With r2SCAN+rVV10, we obtain for the reaction Al(CH3)3(g) → Al(CH3)2* + CH3* (dissociative adsorption) at two atoms of one trimer (bare As and bare As) on clean GaAs(111)B-2×2 (1.66 nm² cell) a d(Al–As) at the TS (bond formed) of 2.60 Å, a d(C–As) at the TS (bond formed) of 2.22 Å, a d(Al–C) at the TS (bond cleaved) of 2.32 Å and a lower bound on the TS imaginary frequency of 169 cm⁻¹.
With r2SCAN+rVV10, we obtain for the reaction Al(CH3)3(g) → Al(CH3)2* + CH3* (dissociative adsorption; Al(CH3)2 goes to the As atom and CH3 to the Al atom) at two bonded surface atoms (bare Al and bare As) on AlAs(110) surface without adsorbates (1.36 nm² cell) a d(Al–As) at the TS (bond formed) of 2.42 Å, a d(C–Al) at the TS (bond formed) of 1.99 Å, a d(Al–C) at the TS (bond cleaved) of 2.88 Å and a lower bound on the TS imaginary frequency of 33 cm⁻¹.